Within r2SCAN, Y diffusing by the vacancy mechanism in tantalum carbide Ta₂C in P3̄m1, No. 164 (substitutional on the Ta site, paired with V_Ta) (remark: not checked against measurements) is found to have a solute-vacancy binding energy (positive if they attract) of 1.11 eV.
Au diffusing by the vacancy mechanism in intermetallic Ru₂Al₃ in I4/mmm, No. 139 (begun from Au on an Al site and an Al vacancy, lowest pair configuration with Au relocated to an Ru site) was studied in RPBE on r2SCAN geometries (remark: not checked against measurements; the host rearranges differently round the pair and the lone vacancy), where its solute-vacancy binding energy (positive if they attract) equals 0.39 eV.
Within RPBE on r2SCAN geometries, Cd diffusing by the vacancy mechanism in tantalum carbide TaC in Fm3̄m, No. 225 (substitutional on the C site, paired with V_C) (remark: not checked against measurements) is found to have a solute-vacancy binding energy (positive if they attract) of 0.11 eV.
Within r2SCAN, Zn migration by the vacancy mechanism in VN in P-6m2 (on N's site, paired with a vacancy of N) (remark: not checked against measurements; a structure wasn't relaxed in its final electronic state) is found to have a solute-vacancy binding energy (positive if they attract) of 0.28 eV.
Within RPBE on r2SCAN geometries, vanadium diffusing by the vacancy mechanism in tungsten carbide WC in P6̄m2, No. 187 (substitutional on the W site, paired with V_W) (remark: not checked against measurements) is found to have a solute-vacancy binding energy (positive if they attract) of 0.16 eV.
Within r2SCAN, vanadium diffusing by the vacancy mechanism in molybdenum phosphide MoP in P6̄m2, No. 187 (substitutional on the Mo site, paired with V_Mo) (remark: not checked against measurements) is found to have a solute-vacancy binding energy (positive if they attract) of 0.00 eV.
Within RPBE on r2SCAN geometries, Sn diffusing by the vacancy mechanism in titanium silicide TiSi₂ in Cmcm, No. 63 (Si-site substitution plus Si vacancy, a < c < b cell convention) (remark: not checked against measurements) is found to have a solute-vacancy binding energy (positive if they attract) of 0.31 eV.
Within r2SCAN, Au diffusing by the vacancy mechanism in titanium tantalum nitride TiTaN₂ in I4₁/amd, No. 141 (ordered compound, not a random alloy, X_N–V_N pair (X = migrating atom)) (remark: not checked against measurements) is found to have a solute-vacancy binding energy (positive if they attract) of 0.27 eV.
Ta diffusing by the vacancy mechanism in iridium oxide IrO₂ in P4₂/mnm, No. 136 (substitutional on the Ir site, paired with V_Ir) was studied in PBEsol on r2SCAN geometries (remark: not checked against measurements), where its solute-vacancy binding energy (positive if they attract) equals 1.10 eV.
Within r2SCAN, Be diffusing by the vacancy mechanism in palladium silicide Pd₂Si in P6̄2m, No. 189 (substitutional on the Pd site, paired with V_Pd) (remark: not checked against measurements) is found to have a solute-vacancy binding energy (positive if they attract) of 0.04 eV.
Pt migration by the vacancy mechanism in Mo3Si in Pm-3n (on Mo's site, paired with a vacancy of Mo) was studied in optB86b-vdW on r2SCAN geometries (remark: not checked against measurements), where its solute-vacancy binding energy (positive if they attract) equals 1.27 eV.
K diffusing by the vacancy mechanism in intermetallic NbAl₃ in I4/mmm, No. 139 (substitutional on the Al site, paired with V_Al) was studied in optB86b-vdW on r2SCAN geometries (remark: not checked against measurements), where its solute-vacancy binding energy (positive if they attract) equals 0.33 eV.
Within PBEsol on r2SCAN geometries, Ta migration by the vacancy mechanism in ScAl in Pm-3m (on Al's site, paired with a vacancy of Al) (remark: not checked against measurements) is found to have a solute-vacancy binding energy (positive if they attract) of -0.14 eV.
W diffusing by the vacancy mechanism in iridium silicide IrSi in Pnma, No. 62 (substitutional on the Ir site, paired with an Ir vacancy, b < a < c setting) was studied in r2SCAN (remark: not checked against measurements), where its solute-vacancy binding energy (positive if they attract) equals 0.10 eV.
Within RPBE on r2SCAN geometries, Au diffusing by the vacancy mechanism in tantalum boride TaB₂ in P6/mmm, No. 191 (substitutional on the Ta site, paired with V_Ta) (remark: not checked against measurements) is found to have a solute-vacancy binding energy (positive if they attract) of 1.05 eV.
Cr diffusing by the vacancy mechanism in tantalum nitride TaN in P6̄2m, No. 189 (substitutional on the Ta site, paired with V_Ta) was studied in r2SCAN (remark: not checked against measurements; may not be converged with the cell's size), where its solute-vacancy binding energy (positive if they attract) equals -0.17 eV.
Within RPBE on r2SCAN geometries, Zn diffusing by the vacancy mechanism in hafnium carbide HfC in Fm3̄m, No. 225 (substitutional on the C site, paired with V_C) (remark: not checked against measurements) is found to have a solute-vacancy binding energy (positive if they attract) of 0.12 eV.
Within optB86b-vdW on r2SCAN geometries, Ge diffusing by the vacancy mechanism in intermetallic IrAl in Pm3̄m, No. 221 (substitutional on the Al site, paired with V_Al) (remark: not checked against measurements) is found to have a solute-vacancy binding energy (positive if they attract) of 0.37 eV.
Within optB86b-vdW on r2SCAN geometries, Mn diffusing by the vacancy mechanism in niobium carbide NbC in Fm3̄m, No. 225 (substitutional on the C site, paired with V_C) (remark: not checked against measurements) is found to have a solute-vacancy binding energy (positive if they attract) of 0.10 eV.
Ni diffusing by the vacancy mechanism in niobium boride NbB₂ in P6/mmm, No. 191 (substitutional on the Nb site, paired with V_Nb) was studied in RPBE on r2SCAN geometries (remark: not checked against measurements), where its solute-vacancy binding energy (positive if they attract) equals -0.05 eV.
Cd migration by the vacancy mechanism in V2AlC in P63/mmc (on Al's site, paired with a vacancy of Al) was studied in optB86b-vdW on r2SCAN geometries (remark: not checked against measurements), where its solute-vacancy binding energy (positive if they attract) equals 0.01 eV.
Zr diffusing by the vacancy mechanism in molybdenum carbide MoC in P6̄m2, No. 187 (substitutional on the Mo site, paired with V_Mo) was studied in optB86b-vdW on r2SCAN geometries (remark: not checked against measurements), where its solute-vacancy binding energy (positive if they attract) equals 0.47 eV.
Os diffusing by the vacancy mechanism in niobium silicide NbSi₂ in P6₂22, No. 180 (substitutional on the Nb site, paired with V_Nb) was studied in PBEsol on r2SCAN geometries (remark: not checked against measurements), where its solute-vacancy binding energy (positive if they attract) equals 0.42 eV.
K diffusing by the vacancy mechanism in zirconium silicide ZrSi₂ in Cmcm, No. 63 (replacing Si, paired with a vacancy on the Si sublattice, axis lengths c < a < b) was studied in optB86b-vdW on r2SCAN geometries (remark: not checked against measurements), where its solute-vacancy binding energy (positive if they attract) equals 1.02 eV.
Zn diffusing by the vacancy mechanism in ruthenium silicide RuSi in Pm3̄m, No. 221 (substitutional on the Ru site, paired with V_Ru) was studied in optB86b-vdW on r2SCAN geometries (remark: not checked against measurements), where its solute-vacancy binding energy (positive if they attract) equals 0.18 eV.
K diffusing by the vacancy mechanism in intermetallic NiAl in Pm3̄m, No. 221 (substitutional on the Al site, paired with V_Al) was studied in RPBE on r2SCAN geometries (remark: not checked against measurements; in the lowest pair an atom of Ni has filled the Al vacancy and left its own site empty), where its solute-vacancy binding energy (positive if they attract) equals 0.98 eV.
Within RPBE on r2SCAN geometries, Be diffusing by the vacancy mechanism in niobium nitride NbN in P6̄m2, No. 187 (substitutional on the N site, paired with V_N) (remark: not checked against measurements) is found to have a solute-vacancy binding energy (positive if they attract) of 0.42 eV.
Within r2SCAN, Cd migration by the vacancy mechanism in NiSi2 in Fm-3m (on Si's site, paired with a vacancy of Si) (remark: not checked against measurements) is found to have a solute-vacancy binding energy (positive if they attract) of -0.14 eV.
Within RPBE on r2SCAN geometries, Nb diffusing by the vacancy mechanism in intermetallic RuAl in Pm3̄m, No. 221 (begun from Nb on an Ru site and an Ru vacancy, lowest pair configuration with Nb relocated to an Al site) (remark: not checked against measurements; the host rearranges differently round the pair and the lone vacancy) is found to have a solute-vacancy binding energy (positive if they attract) of 0.53 eV.
Nb diffusing by the vacancy mechanism in intermetallic Ni₂Al₃ in P3̄m1, No. 164 (substitutional on the Al site, paired with V_Al) was studied in PBEsol on r2SCAN geometries (remark: not checked against measurements; a lower resting form in this method isn't counted; a structure wasn't relaxed in its final electronic state), where its solute-vacancy binding energy (positive if they attract) equals 0.40 eV.
Within RPBE on r2SCAN geometries, Ge diffusing by the vacancy mechanism in molybdenum carbide Mo₂C in Pbcn, No. 60 (Mo-site substitution plus Mo vacancy, a < c < b cell convention) (remark: not checked against measurements) is found to have a solute-vacancy binding energy (positive if they attract) of 1.10 eV.
Ag diffusing by the vacancy mechanism in zirconium boride ZrB₂ in P6/mmm, No. 191 (substitutional on the Zr site, paired with V_Zr) was studied in r2SCAN (remark: not checked against measurements; may not be converged with the cell's size), where its solute-vacancy binding energy (positive if they attract) equals 0.02 eV.